Simulation summary

- CaPdP (P6₃/mmc): TM DOS within ~0.2 eV of E_F 0.606 states/eV per atom
- VCoGe₂ (P4/nmm), +1% biaxial strain in the (001) plane, other dimensions held: r2SCAN+SOC DOS within ~0.2 eV of E_F 0.720 states/eV per atom
- Nb₄AlGeC₂ (P6̄m2): LDA DOS within ~0.2 eV of E_F 0.390 states/eV per atom
- Eu₂In₆Cd (P3̄m1): WC DOS within ~0.2 eV of E_F 0.878 states/eV per atom, spin polarization ratio near the Fermi energy 48.05 %, highest spin magnetic moment among all atomic sites 6.763 μ_B
- ScAuGa (C2/m): TM DOS within ~0.2 eV of E_F 0.424 states/eV per atom
- Pd2CuAl4 (R-3m): GGA-PBEsol DOS within ~0.2 eV of E_F 0.303 states/eV per atom
- Pd₅AuC₂ (C2), on the lattice of NiPd5C2: r2SCAN+rVV10 DOS within ~0.2 eV of E_F 0.297 states/eV per atom
- Pd₂Ge (P6₃/mmc): GGA-PBEsol DOS within ~0.2 eV of E_F 0.511 states/eV per atom